Computed values

We ran r2SCAN+rVV10 on Fm-3m SrF2(111) on P-3m1 Pr2O3(0001), fit 3 and found that its ideal work of separation (W_sep) is 0.510 J m⁻², its shortest distance across the interface is 2.35 Å and its potential step due to the interface dipole is -0.630 eV. When a rubidium fluoride (100)/monoclinic alumina(100) stack is calculated with r2SCAN+rVV10, the ideal work of separation (W_sep) is 0.637 J m⁻², the shortest distance across the interface is 1.88 Å and the potential step due to the interface dipole is -2.82 eV. When AlBaCuS7Si2 (P61) is calculated with DFT-r2SCAN, the E_form is -1.1 eV per atom. We ran r2SCAN+rVV10 with HSE06 band edges on a Zr2InN(0001)/strontium stannate (010) stack, lattice match 2 (remark: this method failed a lab check: a barrier's change between two metals on one substrate) and found that its n-type barrier height is -0.144 eV and its p-type barrier height is 3.72 eV.